LaInOSe2 (Aem2), Lu substituting for La, 1 in 8 by r2SCAN+D3(BJ) => calculated max. energy gap near EF 1.183 eV, calculated HOMO-LUMO gap 1.183 eV
CuMnTe2 (P-4m2), neutral Cu-on-Mn antisite, 32-atom cell, from the pure elements by PBEsol => E_form -0.04 eV
CdGaNO (Pca2_1, #29) by LAK (remark: doubtful: it includes the strain energy of another functional's geometry) => formation energy per atom -1.02 eV/atom
Zr3W3N4 (C2), neutral W vacancy (site 1 of 2), 30-atom cell, from the pure elements by LDA (remark: doubtful: it includes the strain energy of another functional's geometry) => E_form 1.19 eV
Zr3Mn3Ge2Si (P-62m, #189) by r²SCAN => near-Fermi-level density of states (DOS, window half-width ≈ 0.2 eV) 0.403 states/eV per atom, spin polarisation of the electronic states near the Fermi level 22.86 %, maximum site-projected spin moment 3.420 Bohr magnetons
Pd-Cu compound Pd3Cu2 (P4/mmm, #123) by SevenNet-0 (machine-learned potential) => bulk modulus B 159 GPa
orthorhombic perovskite CaVO3 by vdW-DF => near-Fermi-level density of states (DOS, window half-width ≈ 0.4 eV) 0.407 states/eV per atom
Sr-Sc-Pt-Ga compound SrScPt2Ga2 (P-3m1, #164), (11-20) face, 8.8 Å film by HSE06 => near-Fermi-level density of states (DOS, window half-width ≈ 0.2 eV) 0.464 states/eV per atom
Mg-Pt-Ag compound Mg6Pt2Ag (P-3m1, #164), (10-11) face, 14.4 Å film by r²SCAN => calculated band-gap energy 0.00 eV
ScZrPSe (R3m) by r²SCAN => near-Fermi-level density of states (DOS, window half-width ≈ 0.4 eV) 0.321 states/eV per atom
CrGeO4 (I41md), neutral O vacancy (next to 2 Cr and 1 Ge), 36-atom cell by PBEsol => near-Fermi-level density of states (DOS, window half-width ≈ 0.4 eV) 0.243 states/eV per atom, spin polarisation of the electronic states near the Fermi level 98.60 %, total magnetization of the cell 14 Bohr magnetons, maximum site-projected spin moment 1.990 Bohr magnetons
Sc-Pt-Al compound Sc3Pt2Al (Immm, #71) by HSE06 (remark: doubtful: it includes the strain energy of another functional's geometry) => formation energy per atom -1.15 eV/atom
LuAlB2O6 (R-3, #148), N_O center, 1 in 24 by PBEsol => total magnetization of the cell 1 Bohr magnetons, maximum site-projected spin moment 0.449 Bohr magnetons
Ag3Te2 (silver telluride) (P-42_1m, #113), (001) face, 10.2 Å film by r²SCAN => mean distance to the closest neighbouring atom 2.794 Å, film thickness measured between the outermost atomic centers 8.263 Å, shortest interatomic distance 2.749 Å
A15 triniobium aluminide (Pm-3n, #223), Cd_Nb center, 1 in 24 by PBEsol => near-Fermi-level density of states (DOS, window half-width ≈ 0.4 eV) 1.036 states/eV per atom
Ta-Nb-Pd compound Ta5Nb4Pd (P4/mmm, #123) by optPBE-vdW => near-Fermi-level density of states (DOS, window half-width ≈ 0.2 eV) 1.084 states/eV per atom
Ba-Au compound Ba2Au (I4/mcm, #140), neutral V_Au center, 24-atom cell by HISS => near-Fermi-level density of states (DOS, window half-width ≈ 0.4 eV) 0.841 states/eV per atom
PtAg (R-3m), (10-11) surface, 7.2 Å film by PBEsol => work function 5.03 eV
HgGePAs (Cc, #9) by HSE06 => atomic volume 23.7 A^3/atom
HfTi3Al2 (P-3m1), Ta substituting for Hf, 1 in 6 by LDA (remark: doubtful: it includes the strain energy of another functional's geometry) => energy of substitution 0.18 eV
Ga3Al2BAs6 (P3m1, #156), Hg_Al center (site 1 of 2), 1 in 6 by PET-OMat-S (machine-learned potential) => energy of substitution 1.81 eV
Sc3GeS2, (001) film, about 11 Å thick ({110} on the underlying cubic axes), with Ga for the outermost Sc by HSE12s => calculated band-gap energy 0.00 eV
silica (C2/m, #12), Br_O center (site 4 of 8), 1 in 24 by HSE06 => unit cell dimension a 10.20 Å, b 15.15 Å, unit-cell edge length c 8.886 Å, ⟨dNN⟩ (dopant site, 2-fold coordination) 2.571 Å, ΔV_atom/V_atom -2.559 %
Ti-Mo-Co compound Ti2MoCo9 (R3m, #160), neutral V_Co center (site 2 of 3), 36-atom cell, from the pure elements by LDA (remark: doubtful: it includes the strain energy of another functional's geometry) => E_form 2.72 eV
VMo2NbSe8 (P-6m2), P substituting for Se (site 4 of 4), 1 in 24 by HSE06+D3(BJ) (remark: doubtful: the cells may be in different spin or electronic states, so their differences needn't come from the stated change) => near-Fermi-level density of states (DOS, window half-width ≈ 0.4 eV) 0.188 states/eV per atom, spin polarisation of the electronic states near the Fermi level 5.23 %, total magnetization of the cell 3.015 Bohr magnetons
TiAl3-type VPt3 by PBEsol+DMFT => maximum PM-phase persistent d-shell moment 0.645 Bohr magnetons, max. instantaneous d moment 1.970 Bohr magnetons
Ge4Bi3InTe10 (Pm, #6), neutral V_Ge center (site 2 of 4), 36-atom cell, from the pure elements by r²SCAN (remark: doubtful: it includes the strain energy of another functional's geometry) => E_form 0.67 eV
Mg-Rh-In compound Mg12RhIn3 (P4/mmm, #123), neutral V_Mg center (site 4 of 5), 32-atom cell, from the pure elements by HSE06 (remark: doubtful: it includes the strain energy of another functional's geometry) => E_form 0.78 eV
YScO4 (yttrium scandium oxide) (Cm, #8) by PBEsol => bulk modulus B 170 GPa
Cu2BiO4 (copper bismuth oxide) (I4_1/a, #88) by r²SCAN => total magnetic moment per atom 0.14 μ_B/atom
Cd2HgS2Se(100) surface (Cmc2_1, #36), 18.9 Å film by PBEsol => surface energy γ 0.37 J/m²
HfTiGe (hafnium titanium germanide) (I4/mmm, #139), (001) face, 7.4 Å film by HSE06 => near-Fermi-level density of states (DOS, window half-width ≈ 0.2 eV) 0.644 states/eV per atom